First-principles data

compound & space group & case & theory & remark & result \\
\hline
trigonal SnSiGe2 & P31m, trigonal & -1.5% isotropic strain within the (0001) plane & GFN1-xTB (tight binding) & - & volume 25.1 Å³ per atom \\
trigonal BeZn2S2Se & P3m1, trigonal & - & PBE & - & lattice constant a 3.789 Å; lattice constant c 9.342 Å; density 4.044 g/cm³; mean distance to the nearest neighbour 2.257 Å \\
orthorhombic Ni2AlAs & Pmc21, orthorhombic & +1% isotropic strain within the (100) plane & PW91 & - & density of states within about 0.2 eV of the Fermi level 0.394 states/eV per atom; energy relative to the unstrained cell 1.116 meV/atom; mean in-plane stress, positive in tension 1.312 GPa \\
gamma-lithium metaborate & - & uniaxial strain ∥ [001]: -1% & PBEsol & - & mean transverse strain 0.349 % \\
W2MoS6 & - & two-dimensional crystal, uniaxial ΔL/L_0 = +2.4% along the in-plane direction orthogonal to a shortest lattice vector & PBEsol & - & computed band gap 1.74 eV \\
rhombohedral MgInAlO4 & R3m, rhombohedral & at 6 GPa & RPBE & - & mean electron mass 0.33 electron masses \\
MgZnO2 & Cm & +1.5% biaxial strain in the (001) plane & rigid-ion Morse (force field) & - & energy relative to the unstrained cell 2.471 meV/atom; mean in-plane stress, positive in tension 2.201 GPa \\
HgZnI4 & - & sheet & HSE06@PBE & - & electron affinity 4.57 eV \\
tetragonal La4PbSb2 & I-42d, tetragonal & +2.4% isotropic strain within the (001) plane & SCAN & - & computed band gap 0.00 eV \\
Mg2Al5 & I4/mmm & on the lattice of In2Al5 & PBE & doubtful: the cell isn't fully relaxed & density of states within about 0.2 eV of the Fermi level 0.395 states/eV per atom \\
orthorhombic HfGe2 (hafnium digermanide) & Fddd, orthorhombic & - & PBE & doubtful: it includes the strain energy of another functional's geometry & energy of formation -0.45 eV per atom \\
orthorhombic TaNbO5 & Pmm2, orthorhombic & uniaxial strain ∥ [001]: -1% & SevenNet-0+D3(BJ) (machine-learned potential) & doubtful & energy relative to the unstrained cell 1.151 meV/atom; uniaxial stress, positive in tension -2.879 GPa \\